First-principles data

Crystal  Space group  Functional  Formation energy [eV per atom]
TiPt4Zn2Ga  P4/mmm  r²SCAN  -0.73
TlYCl4  C2/c  r2SCAN+rVV10  -2.20
Ho3Ru2Ge3  Cmcm  r²SCAN  -0.86
CuTa4Te4Se4  F-43m  r²SCAN  -0.63